DFT results

| Compound | Symmetry | System | Theory | Remark | Result |
|---|---|---|---|---|---|
| GaZn2Co2 | No. 127 | - | HISS | - | density of states within about 0.2 eV of the Fermi level 0.213 states/eV per atom |
| AlZnCu4(0 1 0) surface | No. 12 | 5.2 Å thick film | LDA | doubtful: it includes the strain energy of another functional's geometry | surface energy 2.17 J/m² |
| tetragonal perovskite HfSrO3 | - | Ti substitutional on Sr (TiSr), sublattice concentration 1/8 | vdW-DF-C09 | doubtful: it includes the strain energy of another functional's geometry | substitution energy 4.66 eV |
| Ru4Os5As6 | No. 146 | - | LDA | doubtful: it includes the strain energy of another functional's geometry | energy of formation 0.38 eV per atom |
| Hf2Ti4In2C | I4/mmm | - | r²SCAN | - | energy of formation -0.40 eV per atom |
| ZrLaTe3(1 1 0) surface | No. 12 | 7.8 Å thick film | HSE06 | doubtful: it includes the strain energy of another functional's geometry | surface energy 0.45 J/m² |
| AlTi4C2S | No. 187 | - | PET-MAD-S 1.6 (machine-learned potential) | - | shear modulus (Hill average) 121.3 GPa; Young's modulus (Hill average) 286.0 GPa; elastic constant C11 302.7 GPa; elastic constant C12 68.40 GPa; elastic constant C13 77.97 GPa; elastic constant C33 282.3 GPa |
| ZnCuAuRh | No. 216 | neutral Zn vacancy (VZn), vs. pure elements, 32 atoms/cell | PET-OMat-S (machine-learned potential) | - | defect formation energy 1.78 eV |
| AlIrBa2 | No. 160 | - | rMS-RPBEl | - | computed band gap 0.00 eV |
| Al2La3I2 | No. 2 | neutral Al-on-I antisite defect (AlI) (next to 5 La), vs. pure elements, 28 atoms/cell | PBEsol | - | defect formation energy 3.63 eV |
| MnScGe | No. 62 | - | r²SCAN | not the ground state | density of states within about 0.4 eV of the Fermi level 0.628 states/eV per atom; spin polarisation near the Fermi level -34.09 %; largest spin moment on one atom 3.836 μB |
| Rh3Mn2Sb | No. 164 | - | PBEsol | - | net moment 1.55 μB per atom |
| Chevrel-phase Mo6SrSe8 | - | W substitutional on Mo (WMo), sublattice concentration 1/12 | SevenNet-l3i5 (machine-learned potential) | - | substitution energy 0.50 eV |
| Ge3Si5 | I-42m | As substituting for Ge (site 1 of 2), 1 in 24 | r²SCAN | doubtful | substitution energy 0.49 eV |
| Mo3V3B4 | No. 5 | Ti substitutional on vanadium (Ti_{V}) (6-fold site), sublattice concentration 1/9 | HSE06 | doubtful: it includes the strain energy of another functional's geometry | substitution energy -0.25 eV |
| YBiO3 | R-3 | (0001) surface, 4.9 Å film | HSE06 | - | mean distance to the nearest neighbour 2.056 Å; distance between the film's outermost nuclei 4.058 Å; shortest distance between two atoms 2.042 Å |
| Ti2Ba2O5 | No. 123 | - | r²SCAN | - | density of states within about 0.4 eV of the Fermi level 0.371 states/eV per atom |
| Re8USc3 | No. 156 | - | r²SCAN | - | net moment 0.17 μB per atom |
| Tl4PbTe3 | I4/mcm | Sb substituting for Te (10-fold site), 16.7% Sb | optB88-vdW | doubtful: the moment doesn't fit the electron count, so bands are partly filled on this k-mesh | net spin moment of the cell 0.582 μB; largest spin moment on one atom 0.111 μB |
| Ta5VN10 | Amm2 | - | HSE06 | - | computed band gap 1.26 eV |
| BiSnAg4 | No. 216 | neutral Ag vacancy (VAg), vs. pure elements, 24 atoms/cell | r²SCAN+SOC | doubtful: it includes the strain energy of another functional's geometry | defect formation energy 0.41 eV |
| CsIF6 | No. 148 | O substitutional on F (OF), sublattice concentration 1/18 | r²SCAN | - | net spin moment of the cell 1 μB; largest spin moment on one atom 0.230 μB |
| PdNb2Te6 | C2/m | - | mTASK | - | density of states within about 0.2 eV of the Fermi level 0.237 states/eV per atom |
| Sn3Rh4Sb | No. 6 | - | PBEsol | - | density of states within about 0.4 eV of the Fermi level 0.446 states/eV per atom |
| GaIn9Mg2 | No. 123 | Sn substitutional on In (SnIn) (site 1 of 4), 11.1% Sn doping | r²SCAN+SOC | - | density of states within about 0.4 eV of the Fermi level 0.468 states/eV per atom |
| Au2Ni | No. 139 | - | N12 | - | density of states within about 0.4 eV of the Fermi level 1.150 states/eV per atom |
| Ni2CoRu(11-20) surface | No. 166 | 6.3 Å thick film | HSE06 | doubtful | work function 4.22 eV |
| GeS2 | No. 122 | In substitutional on Ge (InGe), sublattice concentration 1/16 | PBEsol | doubtful: the moment doesn't fit the electron count, so bands are partly filled on this k-mesh | net spin moment of the cell 0.750 μB; largest spin moment on one atom 0.056 μB |
| Ga2Al4N3As3 | P3m1 | neutral As-on-N antisite (next to 4 Al), 36-atom cell | r²SCAN | - | mean outward shift of the defect site's first shell of neighbours 0.399 Å; largest shift of a host atom 0.488 Å |
| Bi2Ba5O2 | No. 123 | Sn substitutional on Bi (SnBi) (12-fold site), sublattice concentration 1/8 | PBEsol | doubtful | substitution energy 1.23 eV |
| La2ScTe2S2 | I4/mmm | (100) surface, 4.8 Å film | LDA | - | density of states within about 0.2 eV of the Fermi level 0.676 states/eV per atom |
| PdPt2Fe8Mn | No. 6 | neutral Fe vacancy (VFe) (site 1 of 5), 24-atom host supercell | r²SCAN | not the ground state | density of states within about 0.4 eV of the Fermi level 0.723 states/eV per atom; spin polarisation near the Fermi level -58.44 %; net spin moment of the cell 53.3 μB; largest spin moment on one atom 3.538 μB |